Task: estimate the DFT-PBEsol result for tetragonal SeTe3Zn4 in P-4m2.
Answer: formation energy from the elements -0.45 eV atom⁻¹

Q: What does DFT-PBE give for antifluorite Na2Te (uniaxial strain ε = -3% along [001])?
A: The energy relative to the unstrained structure is 2.845 meV atom⁻¹ and the applied uniaxial stress (σ > 0 for tension) is -0.801 GPa.